Computed values

Crystal, Theory, Remark, Harmonic free energy of adsorption at 10 Pa (200 °C) [eV], Harmonic free energy of adsorption at 10 Pa (300 °C) [eV], Harmonic free energy of adsorption at 10 Pa (400 °C) [eV]
NiCl2 adsorbed on the Al-terminated NiAl(100) surface, rev-vdW-DF2, this method missed its lab check on binding energies, -4.22, -3.95, -3.69